First-principles data

BaHfH6 (R-3m) | DFT (PBE) | electronic density of states near the Fermi level (within about 0.2 eV) 0.077 states/eV per atom